- HfRe3CoIr3 [P-6m2]: DFT-r2SCAN volume 14.7 Å³/atom
- P63mc MgTe(10-10) on P63mc CdS(11-20): r2SCAN+rVV10 work of separation 0.575 J/m², shortest distance across 2.44 Å, interface dipole 0.110 eV
- ZrSeS/PtS2 bilayer: r2SCAN+rVV10 binding energy 14.2 meV/Å², spacing 3.31 Å, interface dipole 0.0141 eV
- Sr/Si(111) metal-semiconductor junction: r2SCAN with HSE06 band edges electron barrier 0.523 eV, hole barrier 0.596 eV
- film of cubic CdSe(110) on orthorhombic LaOS(201): r2SCAN+rVV10 work of separation 0.658 J/m², shortest distance across 2.16 Å, interface dipole 0.884 eV
- P-3m1 Nd2O3(0001) on R-3m Ba3P2O8(0001): r2SCAN+rVV10 work of separation 0.791 J/m², shortest distance across 2.40 Å, interface dipole 2.33 eV
- Fm-3m NiSi2(111) on Cmc21 MoP2(111): r2SCAN+rVV10 work of separation 1.87 J/m², shortest distance across 2.23 Å, contact potential -0.148 eV
- Bi(0001)/ML PdSe2: r2SCAN+rVV10 with HSE06 band edges (remark: this method failed a lab check: a barrier's change between two contacts, against spectra) electron barrier 0.727 eV, hole barrier 1.52 eV
- monoclinic HfS3(001) covered by β-PbF2(111), coincidence cell 2: r2SCAN+rVV10 with HSE06 band edges valence offset (film less substrate) -0.784 eV, conduction offset (film less substrate) 2.71 eV
- film of rutile RuO2(100) on cubic Li2Te(110), coincidence cell 4: r2SCAN+rVV10 with HSE06 band edges (remark: this method failed a lab check: a barrier's change between two metals on one substrate) electron barrier 2.53 eV, hole barrier 0.390 eV
- La4Au2O9 [P-421c, No. 114]: DFT-r2SCAN magnetic moment 0.00 μB/atom
- Cu2Mg11S12 [P-3m1, No. 164]: DD-r2SCANH with spin-orbit coupling computed band gap 3.40 eV
- film of cubic NaBr(110) on cubic TiNiSn(110), coincidence cell 2: r2SCAN+rVV10 work of separation 1.11 J/m², shortest distance across 2.54 Å, interface dipole -1.88 eV
- In0.9375Al0.0625As0.3125P0.6875/CdS1−xSex (x = 0.0625) heterojunction, strained to InP (110): HSE06 with spin–orbit coupling hole barrier from the first layer into the second 1.03 eV, computed first layer's gap 1.17 eV, computed second layer's gap 2.03 eV
- film of trigonal CaI2(0001) on trigonal CaCd2Sb2(0001): r2SCAN+rVV10 work of separation 0.249 J/m², shortest distance across 3.34 Å, interface dipole -0.831 eV
- film of fcc Pd(111) on trigonal Ta2C(01-11): r2SCAN+rVV10 work of separation 4.35 J/m², shortest distance across 2.27 Å, contact potential 0.756 eV